First-principles data

rMS-RPBEl predicts that the (010) surface of TlCdSb (Pnma) (9.9 Å film) (remark: doubtful: it includes the strain energy of another functional's geometry) has a surface energy γ of 0.23 J m⁻².
DFT-HSE06 predicts that the (0001) surface of RuCu2Al6 (P-3m1) (10.2 Å film) (remark: doubtful: it includes the strain energy of another functional's geometry) has a surface energy γ of 1.38 J m⁻².
HISS gives a MoW<sub>2</sub>TaP<sub>4</sub>(11-20) slab (No. 187) (6.5 Å thick) (remark: doubtful: it includes the strain energy of another functional's geometry) a surface energy γ of 2.84 J m⁻².
DFT-r2SCAN gives a LaPTe(010) slab (No. 62) (8.0 Å thick) a surface energy γ of 0.69 J m⁻².
DFT-r2SCAN gives a MoTa<sub>3</sub>(100) slab (No. 12) (13.8 Å thick) a surface energy γ of 2.75 J m⁻².
rSCAN predicts that a GeSc<sub>2</sub>Te<sub>4</sub>(100) slab (No. 119) (5.8 Å thick) (remark: doubtful: it includes the strain energy of another functional's geometry) has a surface energy γ of 0.19 J m⁻².
DFT-PBEsol gives a Mn<sub>2</sub>GdSi<sub>2</sub>(100) slab (No. 139) (7.7 Å thick) a surface energy γ of 2.25 J m⁻².
DFT-r2SCAN gives a CaSrNCl(11-20) slab (No. 160) (7.5 Å thick) a surface energy γ of 0.87 J m⁻².
PET-OMat-S (machine-learned potential) gives an ordered Pb<sub>2</sub>CdS<sub>1.5</sub>Se<sub>1.5</sub>(010) slab (No. 12) (18.5 Å thick) a surface energy γ of 0.30 J m⁻².
DFT-HSE06 gives an alpha-cristobalite GeO<sub>2</sub>(101) slab (4.1 Å thick) a surface energy γ of 0.37 J m⁻².
SevenNet-l3i5 (machine-learned potential) gives an ordered Mg<sub>0.25</sub>Hg<sub>0.5</sub>Zn<sub>0.25</sub>S(11-20) slab (No. 160) (10.1 Å thick) a surface energy γ of 0.28 J m⁻².
DFT-r2SCAN gives a Cu<sub>4</sub>ScLa(10-10) slab (No. 191) (11.0 Å thick) a surface energy γ of 1.47 J m⁻².
OFR2 predicts that the (110) surface of YAgCu (I4mm) (7.5 Å film) (remark: doubtful: it includes the strain energy of another functional's geometry) has a surface energy γ of 1.07 J m⁻².
DFT-HSE06 predicts that a VCs<sub>2</sub>F<sub>4</sub>(100) slab (No. 139) (6.3 Å thick) (remark: not the ground state) has a surface energy γ of 0.37 J m⁻².
DFT-r2SCAN gives a NbRbCl<sub>6</sub>(11-20) slab (No. 166) (14.4 Å thick) a surface energy γ of 0.05 J m⁻².
SevenNet-l3i5 (machine-learned potential) gives a CoFe<sub>2</sub>(110) slab (No. 139) (9.9 Å thick) a surface energy γ of 2.53 J m⁻².